formula  system  theory  remark  result
interstitial C in the Pd(100) subsurface  1.6 C atoms/nm², most stable site 2.15 to 4.3 Å deep  RPBE on rescaled rev-vdW-DF2 geometries  the same calculation in rev-vdW-DF2 missed its lab check on pure metals  E_abs (C reference: CH4(g) − 2 H2(g), exothermic if < 0) 1.78 eV; E_rel with respect to C_ads 0.61 eV
subsurface interstitial B under the Al/Ni-terminated NiAl(110) surface  1.4 B atoms/nm², most stable site 2.15 to 4.3 Å deep  r2SCAN+rVV10 on rescaled rev-vdW-DF2 geometries  the same calculation in rev-vdW-DF2 missed its lab check on pure metals; a whole plane shifted sideways, so it may depend on the slab's size  E_abs(B) vs. BH3(g) − 3/2 H2(g) (exothermic if < 0) 1.58 eV; E_rel with respect to B_ads 1.89 eV